Computed values

DFT (PBEsol) gives HfTiV2Si4 (Pmmm) an E_form of -0.44 eV/atom.
SevenNet-0 (machine-learned potential) gives Lu2Zr2S7 (Fd-3m) an E_form of -1.60 eV/atom.
DFT (r2SCAN) gives MgCoIrSn (F-43m) an E_form of -0.23 eV/atom.
SOGGA11 predicts that BaRuNi3O8 (R-3m) (remark: doubtful: it includes the strain energy of another functional's geometry) has an E_form of -0.90 eV/atom.
DFT (PBEsol) gives BaPdO3 (P63/mmc) an E_form of -1.51 eV/atom.
DFT (PBEsol) gives Pb2CdSSe2 (I4mm) an E_form of -0.50 eV/atom.
RPA@PBEsol predicts that TaCo2B4 (Immm) (remark: doubtful: it includes the strain energy of another functional's geometry) has an E_form of -0.46 eV/atom.
SOGGA11 predicts that N2Te3O (Cc) (remark: doubtful: it includes the strain energy of another functional's geometry) has an E_form of 0.65 eV/atom.
DFT-LDA gives Ti3Au2In (P4/mmm) (remark: doubtful: it includes the strain energy of another functional's geometry) an E_form of -0.36 eV/atom.
DFT (PBEsol) predicts that Ba2SrZr3O9 (Cmm2) has an E_form of -3.40 eV/atom.
DFT-LDA predicts that Ag2ZnSnS3Te (Cm) (Cm order with 67% unlike pairs) (remark: doubtful: it includes the strain energy of another functional's geometry) has an E_form of -0.30 eV/atom.
DFT-LDA predicts that RuPt2CoGe2 (P-6m2) has an E_form of -0.16 eV/atom.
DFT (r2SCAN) predicts that Rb3SbSeTe3 (R3m) has an E_form of -0.88 eV/atom.
DFT (r2SCAN) gives MgNbCo4Ga2 (P4/mmm) an E_form of -0.20 eV/atom.
DFT (r2SCAN) gives La3Au2Ga2 (C2/m) an E_form of -0.78 eV/atom.
HSE06+D3(BJ) gives C9H7N3 (P-1) an E_form of 0.11 eV/atom.